First-principles data

Crystal & Space group & System & Theory & Remark & Electron band mass [m_e] \\
\hline
cesium sodium scandium chloride double perovskite & #225 & +2% biaxial strain in the (001) plane, other dimensions held & r2SCAN meta-GGA & doubtful: the result may have an error that comes from the set-up or the analysis & 3.39 \\
3R-CuO$_2$Sc & - & +4.5% biaxial strain in the (0001) plane, other dimensions held & HSE06 hybrid DFT & - & 0.77 \\
Ac2SiBr2 & P-3m1 & - & TASK & - & 0.43 \\
orthorhombic ordered SnSe$_{0.5}$Te$_{0.5}$ & #31 & - & DFT-LDA & doubtful & 0.23 \\